Computed values

With G0W0 from r2SCAN, we obtain for the potassium strontium nitride KSrN4 (C2/m, No. 12) a Fermi-level band narrowing in r2SCAN-based single-shot GW of 8 %, an occupied quasiparticle bandwidth from one-shot GW on r2SCAN of 1.67 eV and a G_0W_0(r²SCAN) QP spectral weight Z at the Fermi energy of 0.517. Calculations on the strontium calcium silicide SrCaSi (Pnma, No. 62) with strained cells' levels (r2SCAN, without spin-orbit coupling) yield a valence-band deformation potential of 3.0 eV. With PBE0, we obtain for Sr12Al14O33 (S12A7) (P1, No. 1) an ε_∞ of 2.56, a lowest zone-center optical phonon frequency of 56 cm^-1 and a highest phonon frequency at Γ with the non-analytical term correction of 916 cm^-1. Calculations on CuAlSeS (I212121) with r2SCANh yield a mean atomic volume of 19.9 Å^3/atom. Calculations on the titanium tin oxide TiSn2O4 (P42/mbc, No. 135) (temperature: 300, grain: 20, mass of: Sn, mass: 300.0) with Boltzmann equation in r2SCAN, with Sn's mass set to 300 yield a mean phonon thermal conductivity κ_ph for 20 nm grains at 300 K from the Boltzmann transport equation with r2SCAN force constants and an altered mass for one atomic species of 1.85 W/m-K. Calculations on the titanium zinc nitride Ti4ZnN2 (Cmcm, No. 63) with r²SCAN yield a calculated bandgap energy of 0.00 eV. Calculations on LaCrO4Cl (C2/m, No. 12) with r2SCAN+U with independent particles and r2SCAN+U's gap, at 589 nm yield a birefringence Δn at 589 nm for a photon energy below the direct gap of 0.227 and a refractive index at 589 nm (for photon energies below the direct gap) of 2.33. With Boltzmann equation in r2SCAN, with Ca's mass set to 87.6, we obtain for CaSnO3 (calcium stannate) (Pnma, No. 62) (temperature: 300, grain: 20, mass of: Ca, mass: 87.6) a coherence fraction κ_C/(κ_P + κ_C) at 300 K from r2SCAN BTE calculations with one element's mass modified of 7.34 %, a Γ_4ph/Γ_total of heat-carrying phonons at 300 K (r2SCAN, BTE, mass of one element changed) of 11.8 %, a phonon MFP at 50% κ_L accumulation at 300 K from the r2SCAN BTE with the atomic mass of one element modified of 52.0 nm, a r2SCAN phonon thermal conductivity in the a direction at 300 K from Boltzmann transport theory with one element's mass artificially altered of 6.42 W/m-K, a κ_l,b (300 K, BTE, r2SCAN, mass substitution on one element) of 6.21 W/m-K and a lattice thermal conductivity along the c axis at 300 K (BTE, r2SCAN, one element's mass modified) of 6.21 W/m-K.